{"formula": "ScInO3 (scandium indium oxide)", "sg": "R32", "case": "under biaxial strain of +2% in the (0001) plane", "xc": "GGA-PBEsol", "m_e* [m0]": 0.34}
{"formula": "hexagonal La2O3", "sg": "P-3m1", "case": "-1.6% biaxial strain in the (0001) plane", "xc": "TPSS", "m_e* [m0]": 1.22}